Computed values

Calculations on interstitial fluorine in an m-HfO2(010) stack contacted on both sides by TiN(001) electrodes, with an O excess of 7.5 nm⁻² (0.6 Å from the electrode's outer plane at interface 1, 9.4×10¹³ per cm²) with DFT (r2SCAN) (remark: one site in one model; includes a wider rearrangement of the stack; not checked against measurements) yield a formation energy at the electrode's Fermi level (against F2 molecules) of -2.72 eV. With LAK, we obtain for O on N's site in a stack of orthorhombic Hf0.5Zr0.5O2 between TiN(111) electrodes with 5.6 more O per nm² (3.5 Å inside the electrode from interface 1, at a site bonded to 6 Ti, 6.3×10¹³ per cm²) (remark: one site in one model; not checked against measurements) a formation energy at the electrode's Fermi level (against O2 molecules and N2 molecules) of -1.92 eV. Calculations on a substitutional fluorine defect (F_O) in a junction of orthorhombic Hf0.5Zr0.5O2 between two W(001) slabs (9.0 Å from the electrode's outer plane at interface 2, in the orthorhombic Hf0.5Zr0.5O2, at a site bonded to 1 Hf + 2 Zr, 7.5×10¹³ per cm²) with hybrid DFT (HSE06) (remark: one site in one model; not checked against measurements) yield a formation energy at the electrode's Fermi level (against F2 molecules and O2 molecules) of 0.25 eV. With LAK, we obtain for Si on Hf's site in a stack of monoclinic HfO2(010) between W(110) electrodes (2.8 Å from the electrode's outer plane at interface 1, at a site bonded to 5 O, 9.4×10¹³ per cm²) (remark: one site in one model; includes another atom's leaving its site; far spins add noise; not checked against measurements) a formation energy at the electrode's Fermi level (against Si and hcp Hf) of 2.58 eV. With LAK, we obtain for H_i in the Mo(110)/a-Al2O3/Mo(110) stack with 6.2 excess O per nm² (6.8 Å from the electrode's outer plane at interface 1, in the amorphous Al2O3, 8.9×10¹³ per cm²) (remark: one site in one model; a lone defect's would differ; only one void was searched; not checked against measurements) a formation energy at the electrode's Fermi level (against H2 molecules) of 0.40 eV. With LAK, we obtain for an O vacancy in a stack of amorphous HfO2 between Pt(111) electrodes (3.5 Å from the electrode's outer plane at interface 1, in the amorphous HfO2, at a site bonded to 3 Hf, 9.9×10¹³ per cm²) (remark: one site in one model; includes another atom's leaving its site; run without spin; not checked against measurements) a formation energy at the electrode's Fermi level (against O2 molecules) of 1.37 eV and a scavenging energy to move this site's O into the electrode (negative if favourable) (between the electrode's inner atoms) of 2.33 eV. With DFT (r2SCAN), we obtain for V_O in TiN(001)/a-ZrO2/TiN(001) with 5.2 additional O/nm² (9.6 Å from the electrode's outer plane at interface 2, in the amorphous ZrO2, at a site bonded to 3 Zr, 8.6×10¹³ per cm²) (remark: one site in one model; only metastable here; includes a wider rearrangement of the stack; not checked against measurements) a formation energy at the electrode's Fermi level (against O2 molecules) of 5.61 eV, a scavenging energy to move this site's O into the electrode (negative if favourable) (on an inner site of the electrode's N, which is pushed towards the interface or into it) of 5.42 eV, a scavenging energy to move this site's O into the electrode (negative if favourable) (in a vacancy of N that the electrode already has) of 0.87 eV and an energy to move this site's O to the nearer interface (negative if favourable) of 3.98 eV. Calculations on an O vacancy in a stack of monoclinic HfO2(001) between Ti3AlC(001) electrodes (7.5 Å from the electrode's outer plane at interface 2, in the monoclinic HfO2, at a site bonded to 3 Hf, 7.5×10¹³ per cm²) with DFT (r2SCAN) (remark: one site in one model; not checked against measurements) yield a formation energy at the electrode's Fermi level (against O2 molecules) of 6.83 eV, a scavenging energy to move this site's O into the electrode (negative if favourable) (between the electrode's inner atoms) of 2.66 eV, a scavenging energy to move this site's O into the electrode (negative if favourable) (in a vacancy of C that the electrode already has) of 1.20 eV and an energy to move this site's O to the nearer interface (negative if favourable) of 1.43 eV. With hybrid DFT (HSE06), we obtain for an O vacancy in a stack of monoclinic HfO2(010) between Mo(110) electrodes with 5.6 more O per nm² (4.4 Å from the electrode's outer plane at interface 1, in the monoclinic HfO2, at a site bonded to 4 Hf, 9.4×10¹³ per cm²) (remark: one site in one model; not checked against measurements) a formation energy at the electrode's Fermi level (against O2 molecules) of 6.32 eV, a scavenging energy to move this site's O into the electrode (negative if favourable) (between the electrode's inner atoms) of 5.82 eV and an energy to move this site's O to the nearer interface (negative if favourable) of 2.64 eV.